formula	symmetry	system	method	remark	result
tetragonal perovskite BaTiO<sub>3</sub>	-	iridium dopant on a barium site (Ir<sub>Ba</sub>)	r2SCAN with HSE06 band edges	the perfect host is probably unstable at 0 K; a further charge may be stable	highest stable defect charge state 5 e; lowest stable charge state -1 e
beta-Si3N4	P63/m	B on Si's site next to Si on N's site, on the N site with 3 Si neighbours at a mean 1.73 Å, net spin 1 μB at charge +1 and 0 μB at charge 0	HISS + one-dimensional multiphonon theory with HSE06 coupling	the same atoms are lower as another defect; from an extrapolated curve; such values missed their lab check badly, and real capture can be far faster	direct nonradiative multiphonon hole capture cross section at T = 300 K, initial charge state 0 2e-18 cm²